| Formula | Space group | Case | Functional | Remark | Result |
|---|---|---|---|---|---|
| ordered CdS0.5Te0.5 | P-4m2, No. 115 | +2.4% uniaxial strain parallel to [100] | DFT-PBEsol | - | V/N 29.3 Å^3/atom |
| CrNi2 | P63/mmc, No. 194 | - | DFT-r2SCAN | doubtful | net magnetization 0.45 μ_B/atom |
| FeSi2 | Fm-3m | +3.6% biaxial strain in the (001) plane | DFT-PBEsol | without LO-TO splitting | top zone-centre optical mode 358 cm-1 |
| WMoSn | I4/mmm, No. 139 | P = 1.5 GPa | AM05 | - | V/N 18.1 Å^3/atom |
| BaRhPO6 | P312 | - | SevenNet-0+D3(BJ) (machine-learned potential) | - | E_form -1.78 eV/atom |
| Pb2AlNbO6 | P4/mmm, No. 123 | - | DD-PBE0 | - | theoretical band-gap energy 1.89 eV |
| Mg5Ga | R32, No. 155 | - | LAK | - | V/N 21.1 Å^3/atom |
| CdHgZn2S4 | R3m | -4.5% uniaxial strain along [11-20], other dimensions held | DFT-r2SCAN | - | lowest Γ-point phonon frequency excluding acoustic modes (imaginary reported as negative) 19.46 cm-1 |
| YZn3Al4 | P4/mmm, No. 123 | - | DFT-r2SCAN | - | V/N 17.9 Å^3/atom |
| Pb2Bi2STe4 | R3m, No. 160 | - | mBEEF | - | hole effective mass (harmonic mean over directions) 0.756 mₑ |
| half-Heusler ZrRuTe | - | uniaxially strained by +2.4% along [111], zero transverse strain | DFT-PBEsol | without LO-TO splitting | top zone-centre optical mode 206 cm-1 |
| Ag2CdGeSeSTe2 | Cm, No. 8 | - | DFT-PBEsol | - | lowest Γ-point phonon frequency excluding acoustic modes (imaginary reported as negative) 22.04 cm-1 |
| ordered HgS0.25Te0.75 | R3m, No. 160 | constrained to the Cd4STe3 lattice | DFT (LDA) | - | density of states N(E) averaged over approximately E_F ± 0.2 eV 0.061 states/eV per atom |
| NaBiSeTe | R3m, No. 160 | - | DFT-PBEsol | - | n_∞ (orientational average) 3.538 |
| TiAg2 | P6/mmm | - | DFT-PBEsol | - | E_form 0.04 eV/atom |
| Ag2Ni3Sn2 | R-3m | - | DFT-PBEsol | without LO-TO splitting | top zone-centre optical mode 245 cm-1 |
| W2GeSi3 | P4/mmm | - | PET-OMAD-S (machine-learned potential) | - | Hill-averaged shear modulus G_H 161.5 GPa; aggregate Young's modulus Y (VRH) 385.0 GPa; C11 433.4 GPa; C12 65.03 GPa; C13 98.70 GPa; C33 492.3 GPa |
| CdSiN2 | I-42d, No. 122 | +2.4% equibiaxial strain in (001) | DFT-r2SCAN | without LO-TO splitting | top zone-centre optical mode 909 cm-1 |
| YAlWO6 | P312 | - | PET-MAD-S 1.6 (machine-learned potential) | without LO-TO splitting | top zone-centre optical mode 815 cm-1 |
| ScAl2CNO | R-3m | +3% uniaxial strain along [11-20] | DFT-r2SCAN | without LO-TO splitting | top zone-centre optical mode 776 cm-1 |
| Rb2K2HgP2 | R-3m, No. 166 | - | DFT (LDA) | - | theoretical band-gap energy 0.64 eV |
| Sc2GeSe | R-3m, No. 166 | strained +3.38% in shear between [0001] and [1-100] | DFT-HSE06 | without LO-TO splitting | top zone-centre optical mode 268 cm-1 |
| CrRh2Sn | I4/mmm | -2% uniaxial strain along [110] | SevenNet-l3i5 (machine-learned potential) | - | V/N 15.3 Å^3/atom |
| HfCo2In | Fm-3m, No. 225 | - | DFT-PBEsol | - | V/N 14.6 Å^3/atom |